crystal & case & method & kinetic energy of the SiH centre-of-mass motion normal to the surface after 91.21 fs [eV] & kinetic energy of the SiH centre-of-mass motion normal to the surface after 120.83 fs [eV] & kinetic energy of the SiH centre-of-mass motion normal to the surface after 155.54 fs [eV] \\
\hline
H-passivated Si(110) (one H per top-layer Si) & recoil ejection of SiH from the surface, kick 50° from the outward normal at a random open azimuth to the group SiH as a whole, which has 3 Si-Si bonds to the surface and whose Si lies 1.22 Å below the highest atom, 1.25 nm² cell at 0 K, one trajectory after a recoil of 12.64 eV & r2SCAN molecular dynamics & 0.59 & 0.35 & 0.29 \\